Calculated properties

Crystal	Space group	Method	Heat of formation [eV/atom]
Al7SbC32N16H32Br24	C2	r²SCAN+D4	-0.36
Bi$_{2}$InAu$_{3}$	#63	r²SCAN+rVV10	-0.09
DyNdTe2	R3m	r²SCAN+rVV10	-1.64
MnFeSi	P3m1	r²SCAN	-0.22
W$_{2}$NbFeLi$_{4}$O$_{12}$	#1	r²SCAN+U	-2.38
U$_{2}$C$_{2}$Se	#15	r²SCAN+rVV10	-0.81
MgTlBr$_{3}$	#63	r²SCAN	-1.42
AuCeGe	#186	r²SCAN	-0.91